Calculated properties

(101̄0)-oriented Pb₃Sn₃S₂Se₄ surface (space group P3̄m1), t_film = 3.6 Å
functional: vdW-DF3-opt1
electron affinity χ: 4.06 eV

(100)-oriented inverse perovskite Sr₃GeO surface (space group Pnma), t_film = 7.1 Å
functional: HISS+SOC
electron affinity χ: 1.63 eV

RbKNaSb (space group P-3m1), (10-10) surface, 14.6 Å film
functional: HISS
electron affinity χ: 2.31 eV

BSe (space group Fmm2), sheet, 2 layers
functional: rVV10
electron affinity χ: 3.27 eV

(001)-oriented Ca₅Se₄Te surface (space group I4/m), t_film = 11.9 Å
functional: HSE12+SOC
electron affinity χ: 2.13 eV

(101)-oriented LiLuS₂ surface (space group I4₁/amd), t_film = 9.5 Å
functional: HSE06
electron affinity χ: 2.92 eV

(100)-oriented Cd₂HgS₂Se surface (space group Cmc2₁), t_film = 6.3 Å
functional: HISS
electron affinity χ: 3.84 eV

MnSn₂O₂Cl₂, two-dimensional (2D) nanosheet
functional: AM05
electron affinity χ: 3.45 eV